Simulation summary

[r2SCAN] ordered Hf0.5Zr0.5O2 (Cmmm): hole effective mass along [100] = 1.9 m₀, hole mass along the b-axis = 2.0 m₀, hole effective mass along [001] = 2.2 m₀
[r²SCAN+U] Sr2CrAmO6 (P2_1/c): hole mass along the b-axis = 6.2 m₀, m_h* (24° from a*) = 7.0 m₀, hole mass 5° off [10−1] = 7.5 m₀